DFT results

compound, system, functional, remark, ε(0/-1) above the valence band of orthorhombic-phase HfO₂ [eV], ε(-1/-2) above the valence band of orthorhombic-phase HfO₂ [eV]
V_O near the orthorhombic HfO₂(100)/amorphous SiO₂ interface, "5.7 Å into the amorphous SiO2 from interface 1, at a site bonded to 2 Si", r²SCAN, one site in one model; a metastable level in HSE06; includes a wider rearrangement of the stack; not converged with the cell's size; the same calculation in HSE06 missed its lab check, 4.66, 4.19